Sc3In3ZrSe8 (space group R-3m) by r2SCAN+rVV10 -> E_F-referenced center of mass of the occupied Se 4p partial DOS -3.67 eV
Cu2AsS4 (space group No. 121) by r²SCAN -> E_F-referenced center of mass of the occupied S 3p partial DOS -3.36 eV
Cu2GaSeS2 (space group No. 9) by r²SCAN -> E_F-referenced center of mass of the occupied Se 4p partial DOS -3.28 eV, 3p-projected electron count per S site in the occupied bands 4.7, E_F-referenced center of mass of the occupied S 3p partial DOS -3.91 eV
Li3Ce3MnSe8 (space group No. 166) by r²SCAN -> E_F-referenced center of mass of the occupied Se 4p partial DOS -2.38 eV
PuBi2 (space group No. 63) by r2SCAN+rVV10 -> E_F-referenced center of mass of the occupied Bi 6p partial DOS -2.69 eV
AuSn5Se4 (space group No. 139) by r2SCAN+rVV10 -> E_F-referenced center of mass of the occupied Se 4p partial DOS -3.75 eV
In2TeSe (space group I41/amd) by r2SCAN+rVV10 -> E_F-referenced center of mass of the occupied Te 5p partial DOS -3.60 eV, 4p-projected electron count per Se site in the occupied bands 4.5, E_F-referenced center of mass of the occupied Se 4p partial DOS -3.51 eV
Cs3Sn4Cl12 (space group No. 229) by r2SCAN+rVV10 -> E_F-referenced center of mass of the occupied Cl 3p partial DOS -3.37 eV
Fe2Ga2S5 (space group P63/mmc) by r2SCAN+rVV10 -> E_F-referenced center of mass of the occupied S 3p partial DOS -4.67 eV
Ca2Pd4InAs3 (space group No. 115) by r²SCAN -> E_F-referenced center of mass of the occupied As 4s partial DOS -11.48 eV, 4p-projected electron count per As site in the occupied bands 3.9, E_F-referenced center of mass of the occupied As 4p partial DOS -3.70 eV
La4As2P (space group No. 63) by r2SCAN+rVV10 -> E_F-referenced center of mass of the occupied As 4p partial DOS -2.60 eV, 3p-projected electron count per P site in the occupied bands 3.9, E_F-referenced center of mass of the occupied P 3p partial DOS -2.69 eV
La2GeSe (space group No. 123) by r2SCAN+rVV10 -> E_F-referenced center of mass of the occupied Ge 4p partial DOS -1.17 eV, 4p-projected electron count per Se site in the occupied bands 4.5, E_F-referenced center of mass of the occupied Se 4p partial DOS -3.80 eV
InSb3 (space group Amm2) by r2SCAN+rVV10 -> E_F-referenced center of mass of the occupied Sb 5p partial DOS -2.93 eV
BaAg2BS4 (space group No. 121) by r²SCAN -> E_F-referenced center of mass of the occupied S 3p partial DOS -2.89 eV
BaSr2LaSe4 (space group No. 10) by r2SCAN+rVV10 -> E_F-referenced center of mass of the occupied Se 4p partial DOS -3.97 eV
Hf4InGeC2 (space group No. 187) by r²SCAN -> E_F-referenced center of mass of the occupied Ge 4s partial DOS -8.80 eV, 4p-projected electron count per Ge site in the occupied bands 2.8, E_F-referenced center of mass of the occupied Ge 4p partial DOS -3.00 eV, 2p-projected electron count per C site in the occupied bands 3.3, E_F-referenced center of mass of the occupied C 2p partial DOS -3.76 eV
Sb4As2Se3 (space group No. 12) by r2SCAN+rVV10 -> E_F-referenced center of mass of the occupied As 4p partial DOS -3.04 eV, 4p-projected electron count per Se site in the occupied bands 4.4, E_F-referenced center of mass of the occupied Se 4p partial DOS -3.42 eV
La4Bi3Sb (space group No. 13) by r2SCAN+rVV10 -> E_F-referenced center of mass of the occupied Bi 6p partial DOS -1.65 eV, 5s-projected electron count per Sb site in the occupied bands 1.5, E_F-referenced center of mass of the occupied Sb 5s partial DOS -8.60 eV, 5p-projected electron count per Sb site in the occupied bands 3.8, E_F-referenced center of mass of the occupied Sb 5p partial DOS -1.79 eV
La3Cu2Te7 (space group No. 40) by r2SCAN+rVV10 -> E_F-referenced center of mass of the occupied Te 5s partial DOS -10.91 eV, 5p-projected electron count per Te site in the occupied bands 4.4, E_F-referenced center of mass of the occupied Te 5p partial DOS -2.50 eV
La6Ge3TeS2 (space group C2/m) by r2SCAN+rVV10 -> E_F-referenced center of mass of the occupied S 3p partial DOS -3.59 eV
Y2GeSe (space group No. 141) by r2SCAN+rVV10 -> E_F-referenced center of mass of the occupied Se 4p partial DOS -4.13 eV
Y6AuSe3S2 (space group No. 12) by r²SCAN -> E_F-referenced center of mass of the occupied S 3p partial DOS -5.27 eV
Y6P2Te3Se (space group C2/m) by r2SCAN+rVV10 -> E_F-referenced center of mass of the occupied Te 5p partial DOS -4.09 eV, 4p-projected electron count per Se site in the occupied bands 4.6, E_F-referenced center of mass of the occupied Se 4p partial DOS -5.16 eV
CuGaTiSe3 (space group Cmcm) by r²SCAN -> E_F-referenced center of mass of the occupied Ti 3d partial DOS -2.94 eV, 4p-projected electron count per Se site in the occupied bands 4.6, E_F-referenced center of mass of the occupied Se 4p partial DOS -3.59 eV
SrIn3Bi2 (space group No. 12) by r2SCAN+rVV10 -> E_F-referenced center of mass of the occupied Bi 6p partial DOS -2.50 eV
Y6PdSe2S3 (space group No. 12) by r²SCAN -> E_F-referenced center of mass of the occupied S 3p partial DOS -5.43 eV
Y2V4Al3C3 (space group No. 15) by r²SCAN -> E_F-referenced center of mass of the occupied C 2p partial DOS -3.77 eV
Y8C4Bi (space group No. 12) by r²SCAN -> E_F-referenced center of mass of the occupied Bi 6p partial DOS -2.70 eV
Ba2As2Se5 (space group Cc) by r2SCAN+rVV10 -> E_F-referenced center of mass of the occupied Se 4p partial DOS -2.89 eV
HfZr3C2Se2 (space group No. 156) by r²SCAN -> E_F-referenced center of mass of the occupied Se 4p partial DOS -4.83 eV
LaCoP (space group No. 109) by r²SCAN -> E_F-referenced center of mass of the occupied P 3p partial DOS -3.68 eV
Cs3Np3SnSe8 (space group No. 166) by r2SCAN+rVV10 -> E_F-referenced center of mass of the occupied Sn 5s partial DOS -6.24 eV, 5p-projected electron count per Sn site in the occupied bands 1.8, 4p-projected electron count per Se site in the occupied bands 4.7, E_F-referenced center of mass of the occupied Se 4p partial DOS -2.61 eV